{"compound": "gaseous GaMe2(NMe2)", "system": "name: (dimethylamido)dimethylgallium", "method": "ωB97M-V//ωB97X-D3(BJ)", "remark": "not checked against measurements; the ion is at best metastable", "adiabatic electron affinity [eV]": -0.24, "anion vertical detachment energy [eV]": 0.59}
{"compound": "gaseous CH3CH2CH2CO2", "method": "ωB97M-V//ωB97X-D3(BJ)", "remark": "not checked against measurements", "adiabatic electron affinity [eV]": 3.31}
{"compound": "gaseous AlMe2(O2CH)", "system": "name: (formato)dimethylaluminium", "method": "CCSD(T)//ωB97X-D3(BJ)", "remark": "not checked against measurements; the ion is at best metastable", "adiabatic electron affinity [eV]": -0.13, "anion vertical detachment energy [eV]": 1.31}
{"compound": "gaseous TiCl3(OH)", "system": "name: trichloro(hydroxo)titanium", "method": "CCSD(T)//ωB97X-D3(BJ)", "remark": "not checked against measurements; a large triples correction", "adiabatic electron affinity [eV]": 2.26, "anion vertical detachment energy [eV]": 2.83}
{"compound": "gaseous InPh", "system": "name: phenylindium", "method": "ωB97M-V//ωB97X-D3(BJ)", "remark": "not checked against measurements", "adiabatic electron affinity [eV]": 0.39}
{"compound": "gaseous HfH(iPr)3", "system": "name: hydridotriisopropylhafnium", "method": "PBE0-D3(BJ)//ωB97X-D3(BJ)", "remark": "not checked against measurements; the ion is at best metastable", "adiabatic electron affinity [eV]": -0.16, "anion vertical detachment energy [eV]": 0.48}
{"compound": "gaseous Si(iPr)Cl2", "system": "name: dichloro(isopropyl)silicon", "method": "CCSD(T)//ωB97X-D3(BJ)", "adiabatic electron affinity [eV]": 2.28}
{"compound": "gaseous InHPh", "system": "name: hydrido(phenyl)indium", "method": "ωB97M-V//ωB97X-D3(BJ)", "remark": "not checked against measurements", "adiabatic electron affinity [eV]": 1.60}
{"compound": "gaseous TaCl3(OSiH3)", "system": "name: trichloro(siloxo)tantalum", "method": "ωB97M-V//ωB97X-D3(BJ)", "remark": "not checked against measurements; spin-contaminated", "adiabatic electron affinity [eV]": 1.79}
{"compound": "gaseous AuI", "system": "name: gold monoiodide", "method": "PBE0-D3(BJ)//ωB97X-D3(BJ)", "remark": "not checked against measurements", "adiabatic electron affinity [eV]": 2.08}
{"compound": "gaseous Cu(acac)(OH2)", "system": "name: (acetylacetonato)(aqua)copper", "method": "PBE0-D3(BJ)//ωB97X-D3(BJ)", "remark": "not checked against measurements", "adiabatic electron affinity (the anion is in loosely held pieces) [eV]": 0.23, "anion vertical detachment energy (the anion is in loosely held pieces) [eV]": 1.30}
{"compound": "gaseous RhI", "system": "name: rhodium monoiodide", "method": "B2GP-PLYP-D3(BJ)//ωB97X-D3(BJ)", "remark": "not checked against measurements", "adiabatic electron affinity [eV]": 1.68}
{"compound": "gaseous ZrCp2Cl", "system": "name: chlorobis(cyclopentadienyl)zirconium", "method": "PBE0-D3(BJ)//ωB97X-D3(BJ)", "remark": "not checked against measurements; a ground state's spin is unsure", "adiabatic electron affinity [eV]": 0.45, "anion vertical detachment energy [eV]": 0.54}
{"compound": "gaseous ZnCl(C2H4)", "system": "name: chloro(ethylene)zinc", "method": "ωB97M-V//ωB97X-D3(BJ)", "remark": "not checked against measurements", "adiabatic electron affinity (the anion is in loosely held pieces) [eV]": 1.86}
{"compound": "gaseous GaMe2(NC4H8)", "system": "name: dimethyl(pyrrolidino)gallium", "method": "PBE0-D3(BJ)//ωB97X-D3(BJ)", "remark": "not checked against measurements; the ion is at best metastable", "adiabatic electron affinity [eV]": -0.12, "anion vertical detachment energy [eV]": 0.68}
{"compound": "gaseous CHF2CF2OCHCF3", "method": "ωB97M-V//ωB97X-D3(BJ)", "remark": "not checked against measurements", "adiabatic electron affinity [eV]": 2.20}
{"compound": "gaseous AlCl(StBu)", "system": "name: (tert-butanethiolato)chloroaluminium", "method": "ωB97M-V//ωB97X-D3(BJ)", "remark": "not checked against measurements", "adiabatic electron affinity [eV]": 2.15}
{"compound": "gaseous SiMe2Cl", "system": "name: chlorodimethylsilicon", "method": "CCSD(T)//ωB97X-D3(BJ)", "adiabatic electron affinity [eV]": 1.56}
{"compound": "gaseous CF3OCH3", "system": "name: methyl trifluoromethyl ether", "method": "r2SCAN-D4//ωB97X-D3(BJ)", "remark": "not checked against measurements", "adiabatic electron affinity (the anion is in loosely held pieces) [eV]": 0.72, "anion vertical detachment energy (the anion is in loosely held pieces) [eV]": 4.74}
{"compound": "gaseous LaH(OH)", "system": "name: hydrido(hydroxo)lanthanum", "method": "ωB97M-V//ωB97X-D3(BJ)", "remark": "not checked against measurements", "adiabatic electron affinity [eV]": 0.65}
{"compound": "gaseous FSO3H", "system": "name: fluorosulfonic acid", "method": "ωB97M-V//ωB97X-D3(BJ)", "remark": "not checked against measurements", "adiabatic electron affinity (the anion is in loosely held pieces) [eV]": 2.10, "anion vertical detachment energy (the anion is in loosely held pieces) [eV]": 4.38}
{"compound": "gaseous Ti(C5Me5)(OMe)", "system": "name: methoxo(pentamethylcyclopentadienyl)titanium", "method": "B2GP-PLYP-D3(BJ)//ωB97X-D3(BJ)", "remark": "not checked against measurements; a ground state's spin is unsure; spin-contaminated; an electronic state is unsure; more diffuse functions might bind the anion more", "adiabatic electron affinity [eV]": -0.08, "anion vertical detachment energy [eV]": -0.09}
{"compound": "gaseous ZnEt(vinyl)", "system": "name: ethyl(vinyl)zinc", "method": "r2SCAN-D4//ωB97X-D3(BJ)", "remark": "not checked against measurements; the ion is at best metastable", "adiabatic electron affinity [eV]": -0.27, "anion vertical detachment energy [eV]": 0.38}
{"compound": "gaseous ZnMe(NMe2)", "system": "name: (dimethylamido)(methyl)zinc", "method": "B2GP-PLYP-D3(BJ)//ωB97X-D3(BJ)", "remark": "not checked against measurements; the ion is at best metastable", "adiabatic electron affinity [eV]": -0.33, "anion vertical detachment energy [eV]": 0.56}
{"compound": "gaseous GaMe2(NEt2)", "system": "name: (diethylamido)dimethylgallium", "method": "ωB97M-V//ωB97X-D3(BJ)", "remark": "not checked against measurements; the ion is at best metastable", "adiabatic electron affinity [eV]": -0.25, "anion vertical detachment energy [eV]": 0.58}
{"compound": "gaseous Mg(OiPr)", "system": "name: isopropoxomagnesium", "method": "ωB97M-V//ωB97X-D3(BJ)", "remark": "not checked against measurements", "adiabatic electron affinity [eV]": 1.30}
{"compound": "gaseous CF3SO3H", "system": "name: trifluoromethanesulfonic acid", "method": "PBE0-D3(BJ)//ωB97X-D3(BJ)", "remark": "not checked against measurements", "adiabatic electron affinity (the anion is in loosely held pieces) [eV]": 1.80, "anion vertical detachment energy (the anion is in loosely held pieces) [eV]": 5.26}
{"compound": "gaseous Zr(MeCp)Me", "system": "name: methyl(methylcyclopentadienyl)zirconium", "method": "ωB97M-V//ωB97X-D3(BJ)", "remark": "not checked against measurements; a ground state's spin is unsure", "adiabatic electron affinity [eV]": 0.34, "anion vertical detachment energy [eV]": 0.38}
{"compound": "gaseous BH(NHtBu)", "system": "name: (tert-butylamido)hydridoboron", "method": "ωB97M-V//ωB97X-D3(BJ)", "remark": "not checked against measurements; the ion is at best metastable", "adiabatic electron affinity [eV]": -0.01}
{"compound": "gaseous GaMe2(iPr)", "system": "name: isopropyldimethylgallium", "method": "PBE0-D3(BJ)//ωB97X-D3(BJ)", "remark": "not checked against measurements; the ion is at best metastable", "adiabatic electron affinity [eV]": -0.01, "anion vertical detachment energy [eV]": 0.74}
{"compound": "gaseous Si(CH2SiMe3)F2", "system": "name: difluoro(trimethylsilylmethyl)silicon", "method": "ωB97M-V//ωB97X-D3(BJ)", "remark": "not checked against measurements", "adiabatic electron affinity [eV]": 1.83}
{"compound": "gaseous AcOMe", "system": "name: methyl acetate", "method": "ωB97M-V//ωB97X-D3(BJ)", "remark": "not checked against measurements; the ion is at best metastable", "adiabatic electron affinity (the anion is in loosely held pieces) [eV]": -0.37, "anion vertical detachment energy (the anion is in loosely held pieces) [eV]": 3.82}